Simulation summary

[DFT-r2SCAN] PdHf8As4Te8 [R-3m], (0001) surface, slab: large: F adsorption energy (r2SCAN) = 0.82 eV